First-principles data

[LAK on r2SCAN geometries] amorphous indium zinc oxide with an atomic In:Zn ratio of 1:2, O atom (of a hydroxyl; neighbours In at 2.12 Å (which has 6 O), In at 2.14 Å (6 O); H at 0.978 Å; 0.98 Å from the defect) at interstitial H (charge +1; as a hydroxyl; nearest metals Zn at 2.3 Å, In at 2.5 Å, In at 2.6 Å, In at 2.8 Å and In at 2.9 Å) (remark: such values missed their lab check; a learned potential made the glass; the sign means little, as η is near 1): quadrupole coupling C_Q of ¹⁷O = -5.30 MHz, field-gradient asymmetry η = 0.94
[HSE06 on r2SCAN geometries] GaSb (F-43m) at 6.25% Be occupancy of the Ga site (1.1×10²¹ Be atoms per cm³), periodic impurity array (q = 0), undoped r2SCAN+rVV10 latt. params., w/o SOC (remark: this method missed its lab check): calculated change in the band gap (undoped host with as many holes in jellium) = -0.028 eV, rise of the absorption edge (undoped host with as many holes in jellium) = 0.669 eV, optical effective mass (undoped host with as many holes in jellium) = 0.349 m_e, unscreened plasma energy (undoped host with as many holes in jellium) = 2.08 eV
[rev-vdW-DF2] reaction CH* → C* + H* on Co/Si-terminated CoSi(100) precovered with 15.4 Si per nm², 1.17 nm² surface supercell: C-H distance in the transition state (breaking bond) = 1.79 Å, magnitude of the transition state's imaginary frequency (rigid slab) = 891 cm-1, net Bader charge on the adsorbate in the transition state = -2.47 e, zero-point correction to the forward barrier = -0.18 eV
[r2SCAN with semicore states] amorphous In-Ga-Zn oxide (In:Ga:Zn = 10:1:1), O atom (bonded to 2 In and 1 Ga at 1.81 to 2.11 Å) (the higher in coupling of 2 such), defect-free, quenched sample 5 (remark: such values missed their lab check; a learned potential made the glass): quadrupole coupling C_Q of ¹⁷O = 5.04 MHz
[rev-vdW-DF2 on r2SCAN+rVV10 geometries] amorphous Al2SiO5, reaction Si-O + H2 → Si-H + H-O of one molecule with one Si-O bond, at one 1.61 Å bond picked as typical, with the attacked Si bonded to 4 O, and the leaving O to 2 Si at an angle of 144° to the bond (remark: not checked against measurements; a learned potential made the glass; the search is unsure in glasses with a metal): energy of the molecule beside the bond before it reacts (relative to the free gas and the empty glass) = -0.11 eV
[RPBE on rescaled r2SCAN geometries] hexagonal Re in P63/mmc, #194, suspended 1.25 nm diameter [2-1-10]-oriented nanowire, 23-atom repeat unit (remark: this method missed its lab check on elements' work functions): work function = 4.56 eV
[r2SCAN+rVV10] Hf2Si2O5N2 with an amorphous structure, reaction Si-N + H2 → Si-H + H-N of one molecule with one Si-N bond, at one 1.68 Å bond picked for a low transition state, with the attacked Si bonded to 2 O and 2 N, and the leaving N to 2 Si and 1 Hf at angles of 121° and 128° to the bond (remark: a learned potential made the glass): zero-point correction to the energy of the molecule beside the bond before it reacts (relative to the free gas and the empty glass) = 0.17 eV
[r²SCAN] InP in F-43m, #216, ordered alloy with Si substituting for 1 of 8 In atoms, electrically neutral F-43m cell of In7SiP8, shear loading along [11-2] on (111), fully relaxed apart from the imposed shear: strain normal to the plane (at 1.4% shear strain) = 0.0 %, strain normal to the plane (at 3.5% shear strain) = 0.1 %, strain normal to the plane (at 7% shear strain) = 0.3 %, strain normal to the plane (at 10.5% shear strain) = 0.5 %, strain normal to the plane (at 14% shear strain) = 0.5 %, strain normal to the plane (at 17.5% shear strain) = 0.4 %
[r2SCAN on r2SCAN+rVV10 geometries] bare Ge(100), with buckled dimers (p(2×2)), Cl atom (bonded to Zr, and to Ge of the surface) of intact adsorbed ZrCl4, coverage 0.78 per nm²: Bader charge of Cl (ground state) = -0.61 e, Bader charge of Cl (with the core hole, counting its charge) = 0.01 e, adsorbate's gain of Bader electrons with the core hole (which overstates the charge transfer) = 0.33
[ωB97M-V//ωB97X-D3(BJ)] gas-phase dissociation CoCp(NMe3) → CoCp + NMe3 (remark: not checked against measurements): bond dissociation energy at 0 K = 1.37 eV
[r²SCAN] a-InGaZnO4 at a low density of 5.53 g/cm³, Zn atom (neighbours O at 1.94, 1.95, 2.02 and 2.06 Å; nearest metal Ga at 3.03 Å; 3.72 Å from the defect) at an O vacancy holding one H (charge 0; as H on metal; the missing O was bonded to 4 In; nearest metals In at 2.2 Å, In at 2.3 Å, In at 2.6 Å, In at 2.7 Å and Ga at 3.6 Å) (remark: not checked against measurements; a learned potential made the glass; the isotropic part lacks core polarization; this form is never the stable one in HSE06): isotropic ⁶⁷Zn hyperfine coupling = 13.0 MHz, principal ⁶⁷Zn hyperfine value (smallest in size) = 12.0 MHz, principal ⁶⁷Zn hyperfine value (middle in size) = 12.3 MHz, principal ⁶⁷Zn hyperfine value (largest in size) = 14.7 MHz
[HSE] zincblende Si0.5Ge0.5 in F-43m, #216, Y replacing Si (YSi), an ordered alloy, charge 0, spin 1/2, about Cs symmetry, nucleus: Ge with 4 Si at 2.40 to 2.42 Å, 3.24 Å from the atom with the most spin (remark: sensitive to the k-mesh; rough, as it's sensitive to the k-mesh; the isotropic part lacks core polarization): principal ⁷³Ge hyperfine value (smallest in size) = -11.1 MHz, principal ⁷³Ge hyperfine value (middle in size) = -11.6 MHz, principal ⁷³Ge hyperfine value (largest in size) = -14.4 MHz
[LAK ΔSCF on r2SCAN geometries] amorphous gallium zinc oxide with an atomic Ga:Zn ratio of 2:1, Ga atom (neighbours O at 1.90, 1.91, 1.98 and 1.98 Å; H at 1.59 Å; nearest metal Ga at 2.89 Å; 1.59 Å from the defect) at interstitial H (charge -1; as H on metal; nearest metals Ga at 1.6 Å, Ga at 2.5 Å, Zn at 2.6 Å, Ga at 2.9 Å and Ga at 3.1 Å) (remark: not checked against measurements; a learned potential made the glass; usually not the lowest form at this charge; without the cell's charged background, about 0.2 eV higher per unit of positive charge): core-level Ga 2p binding-energy shift (relative to its element's mean in the defect-free film) = -0.76 eV
[r²SCAN] a Ga vacancy with added 2 H near the interface of Si3N4 on the polar faces of Al0.25Ga0.75N, 3.2 Å into the Al0.25Ga0.75N from interface 1, the metal face, (0001), of Al0.25Ga0.75N against Si3N4 (remark: one site in one model; not checked against measurements): passivation reaction energy (negative if exothermic) exchanging atoms with H2 molecules (Fermi level at mid-gap of Al0.25Ga0.75N) = -4.85 eV
[LAK on r2SCAN geometries] amorphous In-Ga-Zn oxide (In:Ga:Zn = 2:1:2), O atom (bonded to 2 In and 1 Ga; to 2 In and 2 Ga without the defect; 2.58 Å from the defect) at an O vacancy with one H 3.2 Å away (charge -1; as H on metal; the missing O was bonded to 1 In, 1 Ga and 2 Zn; the metals nearest to the vacant site are Ga at 1.5 Å, In at 1.9 Å, Zn at 2.2 Å, In at 3.0 Å and In at 3.6 Å) (remark: such values missed their lab check; a learned potential made the glass; metals trap two of the electrons, and in HSE06 such forms are almost never as stable as charge +1): quadrupole coupling C_Q of ¹⁷O = 4.03 MHz
[r2SCAN on HSE06 geometries] rutile SnO2 in P42/mnm, Al on Sn's site next to N on O's site, charge -1, spin 1/2, about C2v symmetry, nucleus: O with 3 Sn at 2.06 to 2.08 Å, 2.99 Å from the atom with the most spin, mean of 4 alike: quadrupole coupling eQVzz/h of ¹⁷O = 6.24 MHz, net spin on the atom (in its Voronoi cell) = 0.011 electrons
[r2SCAN+rVV10] amorphous SiO2 with 4.1 OH per nm², loss peak (mostly the symmetric C-H stretch of CH3 bonded to N) in the infrared difference spectrum (after less before, reacting groups only, field normal to the surface, 20 cm-1 line width) of the step O-H* + O-Hf(C5H5)(NMe2)2* → (O)2Hf(C5H5)(NMe2)* + HNMe2 (earlier: HfCp(NMe2)3 binds at O-H and loses NMe2 as HNMe2), 1.5 nm² cell (remark: such values missed their lab check in r2SCAN+rVV10; one small patch, and a learned potential made the glass; the product may have lower forms): harmonic wavenumber = 2940 cm-1
[r2SCAN with semicore states] amorphous indium gallium oxide with an atomic In:Ga ratio of 1:5, Ga atom (bonded to 5 O at 1.84 to 2.18 Å), defect-free, melt-quenched sample 8 (remark: such values missed their lab check; a learned potential made the glass; the sign means little, as η is near 1): quadrupole coupling C_Q of ⁷¹Ga = -18.4 MHz
[HSE] HfZrO4 in Pc, W on Hf's site next to Y on Hf's site, an ordered alloy, in its lowest form at each charge (remark: not checked against measurements): change in formation energy at a hydrostatic volume change of -1.5% (charge +1, Fermi level at the valence band top) = 41 meV, change in formation energy at a hydrostatic volume change of +1.5% (charge +1, Fermi level at the valence band top) = -64 meV, change in formation energy at -2% biaxial strain in the (001) plane (charge +1, Fermi level at the valence band top) = 74 meV, change in formation energy at -1% strain under uniaxial stress along [100] (charge +1, Fermi level at the valence band top) = 43 meV, change in formation energy at +1% strain under uniaxial stress along [100] (charge +1, Fermi level at the valence band top) = -55 meV
[r²SCAN] hexagonal AlTa2C in P63/mmc, #194, Li replacing Ta (LiTa): magnetic moment of Li = 0 μB, relaxation volume = -0.3 Å³, shortest Li-C distance = 2.15 Å
[HSE06 on r2SCAN geometries] amorphous In-Ga oxide (In:Ga = 1:2), O atom (bonded to 3 In; 2.59 Å from the defect) at an O vacancy holding one H (charge -1; as H on metal; the missing O was bonded to 2 Ga; nearest metals Ga at 1.4 Å, Ga at 1.7 Å, Ga at 2.6 Å, In at 2.9 Å and In at 3.5 Å) (remark: such values missed their lab check; a learned potential made the glass; metals trap two of the electrons, and in HSE06 such forms are almost never as stable as charge +1): quadrupole coupling C_Q of ¹⁷O = 6.01 MHz
[RPBE//rev-vdW-DF2] elementary step SiHCl3* → SiHCl2* + Cl* on tetragonal WSi2(112) (Si termination) with CH3 pre-adsorbed at 4.8 per nm², 1.24 nm² surface supercell (remark: not checked against measurements; the surface itself rearranges; the layer rearranges into a higher form than its reference, and a lower one may exist): reaction energy (each species adsorbed separately) = 1.73 eV
[HSE] interstitial N near the interface of HfO2/SiO2 on Si(001) (model 2), 0.3 Å into the amorphous SiO2 from interface 3, the second interface of SiO2 with HfO2, bonded to 1 Hf + 1 O + 1 Si at charge 0, bonded to 1 O + 2 Si at charge -1 (remark: one site in one model; this method missed its lab check): isotropic N-14 hyperfine coupling of the atom with the most spin (charge state 0) = 27.8 MHz
[rev-vdW-DF2] AlH(N(CH3)2) adsorbed on Al-terminated D023-ZrAl3(110): net Bader charge on the adsorbate = -0.51 e, work function change on adsorption (one adsorbate per 1.47 nm²) = -0.16 eV, highest harmonic wavenumber of the adsorbate = 2978 cm-1
[r²SCAN] Al-doped polar orthorhombic HfO2 (Pca2₁) with Al on 12.5% of cation sites and charge-compensating vacancies on 3.12% of O sites, in-plane lattice fixed to the polar phase's (111) plane at -2% biaxial strain, most stable orientation of this phase, one Hf28Al4O62 special quasirandom structure (remark: not checked against measurements): shortest edge of the pseudocubic cell = 4.947 Å, middle edge of the pseudocubic cell = 5.012 Å, longest edge of the pseudocubic cell = 5.228 Å
[r²SCAN] θ-Al2O3 in C2/m, Si on Al's site, on the Al site with 4 O neighbours at a mean 1.77 Å, net spin 1 μB at charge 0 and 0 μB at charge -1 (remark: one charge is never the lowest (negative U); such values missed their lab check): relaxation energy (charge 0, from the geometry of charge -1) = 1.89 eV, Huang Rhys factor (charge 0, from the geometry of charge -1) = 27, effective phonon energy (charge 0, along the 0/-1 configuration coordinate) = 65 meV, effective phonon energy (charge -1, along the 0/-1 configuration coordinate) = 68 meV, emission width at 0 K (hole capture at charge -1) = 0.90 eV
[RPBE] B diffusion along the coincidence interface of Rh(111) with N-terminated wurtzite AlN(000-1), 4:3 lattice match, 30° rotation, strains of -0.1% and -0.1% in AlN (remark: the same calculation in r2SCAN missed its lab check; an idealized interface): activation energy including any defect formation (along [-101]) = 1.36 eV, activation energy including any defect formation (along [1-21]) = 1.36 eV, activation energy in the easiest direction minus the bulk's = -0.68 eV, activation energy in the easiest direction minus the bulk's, plus the segregation energy = -1.03 eV
[B3LYP-D4/C-PCM] H3O⁺-assisted cleavage of the In–N bond by HF in water for the InF2(H2O)-NHIn(OH)2(H2O) cluster model of InN, extra explicit H2O: 3, etchant: 1 mol/L, preassociated, pathway: metal binds incoming ligand first (remark: this method missed its lab check; the metal has fewer neighbors than in many solids, so may react far more easily than its film; the metal may hold too few waters; ωB97M-V's barriers on metals are below measured ones; forms with a further bridge, which can be much lower, were left out): Gibbs energy rise at 25 °C (between the two points that set ωB97M-V's barrier) = 81.1 kJ/mol
[harmonic transition-state theory on optB88-vdW//rev-vdW-DF2] step in which adsorbed Si2H6 and adsorbed F react to give adsorbed SiH3SiH2 and adsorbed HF on Si/Ti-terminated Ti5Si3(0001) (remark: the same calculation in rev-vdW-DF2 missed its lab check on barriers; the program warned about an electronic state; a much lower path may exist): log10 of the forward rate constant in s⁻¹ (200 °C, per site at unit coverages) = -17.4, log10 of the forward rate constant in s⁻¹ (300 °C, per site at unit coverages) = -11.9, log10 of the forward rate constant in s⁻¹ (400 °C, per site at unit coverages) = -8.1, log10 of the backward rate constant in s⁻¹ (300 °C, per site at unit coverages) = 6.4
[harmonic transition-state theory on optB88-vdW//rev-vdW-DF2] SiH2I2* → SiH2I* + I* on Co-precovered, Si-terminated CoSi2(111) (5.4 Co/nm²), 1.12 nm² surface supercell (remark: the same calculation in rev-vdW-DF2 missed its lab check on clean surfaces' barriers; an adsorbed state may be short-lived; it may split as it lands; the saddle has no imaginary mode on a rigid slab; the barrier may be too low, as DFT didn't follow the whole path; an earlier saddle may be higher): log10 of the forward rate constant in s⁻¹ (200 °C) = 11.6, log10 of the forward rate constant in s⁻¹ (300 °C) = 11.8, log10 of the forward rate constant in s⁻¹ (400 °C) = 11.9
[r2SCAN+rVV10] V_O–Cl pair near the amorphous Al2O3/1L MoS2 heterointerface, 1.5 Å into the a-Al2O3 from interface 1 (remark: one site in one model; not checked against measurements): binding energy (positive if bound) relative to a free Cl atom (charge +1 before and after) = 5.57 eV
[DD-PBE0] F on O's site in amorphous In-Ga oxide (In:Ga = 3:1) (remark: a learned potential made the glass; not checked against measurements; a lower hop is often missed; one hop doesn't show how mobile it is): standard deviation over sites of the lowest single-hop barrier (charge +1, F moves to another place) = 0.54 eV